DFT (r2SCAN) run on tetragonal La9InAl2 (space group P4/mmm, #123) finished: lattice constant a = 5.011 Å, lattice constant c = 15.07 Å